{"compound": "hafnium titanate (HfTiO4)", "space_group": "P2/c", "system": "(010) slab, outermost layer 2 O, subsurface Hf, from the bulk band edges", "method": "r2SCAN", "EA [eV]": 4.75}
{"compound": "Sr6CaZr(BO3)6", "space_group": "R-3", "system": "(3-2-12) slab, outermost layer O, subsurface O, from the bulk band edges", "method": "r2SCAN", "EA [eV]": 1.32}
{"compound": "PZT 25/75 (Pb4ZrTi3O12)", "space_group": "I4mm", "system": "(100) slab, outermost layer half a layer of Pb4O4, subsurface ZrTi3O8, from the bulk band edges", "method": "HSE06", "EA [eV]": 2.39}
{"compound": "Ba3Y2WO9", "space_group": "P-3m1", "system": "(10-11) slab, outermost layer BaO, subsurface Y, from the bulk band edges", "method": "HSE06", "EA [eV]": 1.83}
{"compound": "lanthanum diselenide (LaSe2)", "space_group": "P2_1/c", "system": "(001) slab, outermost layer LaSe2, subsurface LaSe2, LaSe2, LaSe2 and LaSe, from the bulk band edges", "method": "r²SCAN+rVV10", "EA [eV]": 3.92}
{"compound": "Ag2Te4O11", "space_group": "P-1", "system": "(010) surface, ending in 2 O over O, from the bulk band edges", "method": "r2SCAN", "EA [eV]": 4.44}
{"compound": "Ag2InBS4", "space_group": "I-4", "system": "(110) surface, ending in S over AgIn, from the bulk band edges", "method": "HSE06", "EA [eV]": 4.09}
{"compound": "CuAu-ordered InAlAs2", "space_group": "P-4m2", "system": "(001) surface, ending in half a plane of In over As, from the bulk band edges", "method": "HSE06", "EA [eV]": 3.43}
{"compound": "Ca2LaSbO6", "space_group": "P2_1/c", "system": "(10-1) slab, outermost layer O, subsurface O, O and Ca2LaSb, from the bulk band edges", "method": "HSE06", "EA [eV]": 1.24}
{"compound": "half-Heusler GdPtSb", "system": "(100) slab, outermost layer GdSb, subsurface Pt, from the bulk band edges", "method": "HSE06", "EA [eV]": 2.56}
{"compound": "MgHg2S3", "space_group": "Imm2", "system": "(110) surface, ending in half a plane of Mg over S, from the bulk band edges", "method": "r²SCAN+rVV10", "EA [eV]": 5.38}
{"compound": "YCu2O4", "space_group": "C2/c", "system": "(110) slab, outermost layer half a layer of Cu, subsurface YO, from the bulk band edges", "method": "r2SCAN", "EA [eV]": 5.01}
{"compound": "Ca5(AsO4)3F", "space_group": "P-1", "system": "(001) surface, ending in CaF over As, from the bulk band edges", "method": "HSE06", "EA [eV]": 1.12}
{"compound": "Ga2GeTe", "space_group": "I-42d", "system": "(101) surface, ending in half a plane of Te over Ga, from the bulk band edges", "method": "HSE06", "EA [eV]": 4.12}
{"compound": "NaY(PO4)F", "space_group": "C2/m", "system": "(110) surface, ending in F over O, from the bulk band edges", "method": "r2SCAN", "EA [eV]": 0.65}
{"compound": "BaSrCu2O4", "space_group": "Amm2", "system": "(001) slab, outermost layer O, subsurface Sr, from the bulk band edges", "method": "HSE06", "EA [eV]": 1.36}
{"compound": "SnGe3O8", "space_group": "Immm", "system": "(011) slab, outermost layer 2 O, subsurface 2 Ge, from the bulk band edges", "method": "HSE06", "EA [eV]": 6.12}
{"compound": "C20H22CdN8O6", "space_group": "P-1", "system": "(012) slab, outermost layer H (out of CH), subsurface H (out of CNH), C (out of C2N), H (out of CH), H, N (out of O2NH), H, C (out of CH), C, H (out of CH), H, O2H (out of O2NH), H, C (out of CH), CN (out of C2N), CN (out of CNH), CO, C, NH, C (out of CH) and CdC2H2, from the bulk band edges", "method": "HSE06", "EA [eV]": 2.56}
{"compound": "Mn2Ga2S5", "space_group": "P-3m1", "system": "(0001) slab, outermost layer S, subsurface Ga, from the bulk band edges", "method": "r²SCAN+rVV10", "EA [eV]": 3.89}
{"compound": "In3AlO6", "space_group": "R-3", "system": "(10-11) surface, ending in half a plane of In over O and InO2, from the bulk band edges", "method": "HSE06", "EA [eV]": 4.12}
{"compound": "Sr2Sb2O2S3", "space_group": "C2/m", "system": "(20-1) slab, outermost layer S, subsurface Sb, from the bulk band edges", "method": "r2SCAN", "EA [eV]": 3.19}
{"compound": "Sr3YFeO6", "space_group": "R-3c", "system": "(10-11) slab, outermost layer half a layer of Fe, subsurface O, from the bulk band edges", "method": "r²SCAN+U", "EA [eV]": 2.42}
{"compound": "Sr4Sn3O10", "space_group": "I4/mmm", "system": "(001) slab, outermost layer O, subsurface Sr, from the bulk band edges", "method": "r2SCAN", "EA [eV]": 2.07}
{"compound": "Sm3InS6", "space_group": "Pnnm", "system": "(010) slab, outermost layer Sm, subsurface S and S, from the bulk band edges", "method": "HSE06", "remark": "4f levels left out", "EA [eV]": 3.60}